DFT results

Within GGA-PBEsol, Ca2Ga4Se7S in Pm is found to have an average high-frequency dielectric constant of 7.336 and a directionally averaged long-wavelength refractive index of 2.708.